Calculated properties

Compound  Space group  Case  Functional  Result
cubic Cs$_4$SnSe$_4$(210) surface  P$\bar{4}$3n, No. 218  -  r²SCAN+rVV10  surface energy 0.3 J/m²
Ru3Ge  P4/mmm  (102) surface, slab: large  r²SCAN  adsorption energy of F by r2SCAN -0.34 eV
Y2HfS5  Pnma  -  r²SCAN+rVV10  formation energy -2.2 eV per atom
hexagonal Y$_7$Ga$_{16}$Bi  P6/mmm, No. 191  -  r²SCAN  shear modulus 53 GPa; Young's modulus 129 GPa
CaNiSb  F-43m  -  r²SCAN  magnetic moment 0.0 μB per atom
BaTi3N4  P4/nmm  -  r²SCAN  magnetic moment 0.0 μB per atom
MgRuAl2  Fm-3m  (100) surface  r²SCAN  work function 3.7 eV
trigonal Rb$_6$K$_{12}$Tm$_5$IrV$_{12}$O$_{48}$  P$\bar{3}$1m, No. 162  -  r²SCAN  density 4.19 g/cm³; energy above competing phases 7 meV/atom
cubic spinel NiRh$_2$O$_4$  -  -  r²SCAN+U  density 7.06 g/cm³; energy above competing phases 50 meV/atom
AgSc31Se32S16  P-1  (010) surface  r²SCAN  surface energy 0.5 J/m²
monoclinic VW$_4$MnZn$_6$Al$_{12}$  Pm, No. 6  -  r²SCAN+rVV10  density 7.49 g/cm³; cohesive energy 4.19 eV/atom; states at Fermi level 0.195 per eV per atom
tetragonal NaCa$_{12}$Sn$_4$SbTe$_{18}$  P4mm, No. 99  -  r²SCAN  bulk modulus 38 GPa